Calculated properties

compound  symmetry  theory  density of states within about 0.4 eV of the Fermi level [states/eV per atom]
GaAl3N2As2  Pm  HSE06  0.012